DFT results

## Ag₆LaBa₂, slab cut parallel to the (101̄0) plane, ~7 Å slab cut parallel to the {11-20} planes of the hexagonal parent structure
HSE06 results
calculated band gap Eg: 0.00 eV

## CuIr₃Hf₄ (space group Pmm2), Zn_{Cu}, 1 out of 4
r2SCAN results
ΔE_sub: -0.03 eV

## Cu₂PSe₄(101) surface (space group I4̄2m), thickness t = 4.8 Å
HSE06 results
remark: doubtful: it includes the strain energy of another functional's geometry
surface energy γ: 0.14 J/m^2

## RhKCs₂F₆ (space group Fm3̄m)
HSE06 results
unit-cell parameter a: 9.138 Å
theoretical density: 4.543 g/cm3
⟨dNN⟩: 2.295 Å
shortest interatomic contact: 1.983 Å
experiment: a = 9.049 Å (elpasolite, powder), density 4.59 g/cm³ (elpasolite, powder)